{"compound": "fluorinated monoclinic HfO2(-111), with 18.3 F per nm²", "system": "C atom (bonded to 3 H, and to Hf of the surface) of intact adsorbed InMe3, coverage 0.76 per nm²", "method": "r²SCAN ΔSCF on r²SCAN+rVV10 geometries", "remark": "not checked against measurements; the surface is metastable, as it has a lower form; partly dissociated, with a bond stretched by over 18%; at best metastable, as a reacted form is lower; a bond of the surface opens", "C 1s core-level shift relative to C bonded to 3 H and In in gas-phase InMe3 [eV]": 0.62, "initial-state contribution to the C 1s core-level binding-energy shift relative to C bonded to 3 H and In in gaseous InMe3 [eV]": 1.86, "relaxation contribution to the C 1s BE shift relative to C bonded to 3 H and In in the free InMe3 molecule [eV]": -1.24}
{"compound": "silylated SiO2 (α-cristobalite, (101) face) with 2.4 –OSi(CH₃)₃ and 2.4 residual OH per nm²", "system": "C atom (in a molecule with no bond to the surface; bonded to H, C and N; 0.5 Å above the adsorbate-free surface's top heavy atom) of intact adsorbed imidazole, coverage = 0.61/nm2", "method": "r²SCAN ΔSCF on r²SCAN+rVV10 geometries", "remark": "not checked against measurements; one of several forms of this termination", "core-level C 1s binding-energy shift (relative to C bonded to H, C and N in gaseous imidazole, 1.37 and 1.37 Å from its heavy neighbours) [eV]": -0.52, "initial-state part of the C 1s shift (relative to C bonded to H, C and N in gaseous imidazole, 1.37 and 1.37 Å from its heavy neighbours) [eV]": 0.40, "final-state (screening) part of the C 1s shift (relative to C bonded to H, C and N in gaseous imidazole, 1.37 and 1.37 Å from its heavy neighbours) [eV]": -0.92}
{"compound": "beta-Si3N4 (0001) (clean surface)", "system": "C atom (in C10H29N5Ta; bonded to 3 H and N; C-N 1.46 Å; one of 7 alike) of reacted Ta(NMe2)5 (split into C8H23N4Ta (on N and Si), H (on N) and C2H6N (on Si)), coverage = 0.67/nm2", "method": "PBEsol ΔSCF on r²SCAN+rVV10 geometries", "remark": "not checked against measurements; the surface is metastable, as it has a lower form; other products may be lower", "ΔEB(C 1s) relative to C bonded to 3 H and N in the free Ta(NMe2)5 molecule [eV]": 0.85}
{"compound": "hydroxylated α-Al2O3(0001), with 15.3 bridging OH per nm²", "system": "C atom (in a molecule with no bond to the surface; bonded to 3 H and Si; one of 3 alike) of intact adsorbed SiMe3(NEt2), coverage 0.73 per nm²", "method": "r²SCAN ΔSCF on r²SCAN+rVV10 geometries", "remark": "not checked against measurements", "core-level C 1s binding-energy shift (relative to C bonded to 3 H and Si in gaseous SiMe3(NEt2)) [eV]": -0.60, "initial-state part of the C 1s shift (relative to C bonded to 3 H and Si in gaseous SiMe3(NEt2)) [eV]": 0.06, "final-state (screening) part of the C 1s shift (relative to C bonded to 3 H and Si in gaseous SiMe3(NEt2)) [eV]": -0.66}